Simulation summary

[PBEsol] nickel monoaluminide in Pm3̄m, [010]-oriented step edge on the aluminum-terminated (100) face, unreconstructed, one layer high, from the vicinal (301) surface with terraces 8.6 Å wide, lowest-energy edge termination in PBEsol at midway chemical potentials, whose least coordinated atom is Al with 8 neighbours, with 0.5 fewer Al atoms per period than the crystal and its terraces would have, for the Al atom with 8 neighbours within 2.98 Å: z − z_bulk (z along the outward normal of the vicinal surface) = -0.07 Å, average relative bond-length change Δd/d_bulk = -1.2 %
[r2SCAN] ZrO₂:Be (Pca2₁, 3.12% cation-site substitution, 1.56% of O sites vacant for charge balance), stress-free, one quasi-random Zr31BeO63 cell, uniform polarization reversal through the tetragonal structure (remark: not checked against measurements): ferroelectric switching barrier = 22.8 meV per formula unit, energy offset of the reversed-polarization state from the starting state, without dopant migration = 5.1 meV per formula unit, ferroelectric polarization Ps along c, half of the total reversal 2P_s = 47.2 μC cm⁻²
[TASK on r2SCAN geometries] Sn-doped 3C-SiC (F-43m) with 3.12% of the Si sites substituted (1.5×10²¹ cm⁻³), periodic array of neutral dopants, at the undoped r2SCAN lattice, no spin-orbit coupling (remark: not checked against measurements): relative conduction band velocity at EF assuming one electron per dopant (doped over undoped, with the dopant-array band-folding correction) = 0.99, unfolded conduction band (CB) weight at the Fermi level for an electron density equal to the dopant density = 97 %, projection of the conduction band onto Sn atoms at the Fermi energy for one electron per dopant atom = 3.3 %, percentage contribution of the replaced atom to the undoped conduction band, at the level it would fill to if each dopant gave one electron = 2.3 %
[r2SCAN-D4//ωB97X-D3(BJ)] gas-phase dissociative electron attachment e⁻ + WOF4(OMe2) → WF4(OMe2)⁻ (as loosely held pieces) + O (remark: not checked against measurements): reaction threshold energy from thermochemistry at 0 K = 6.23 eV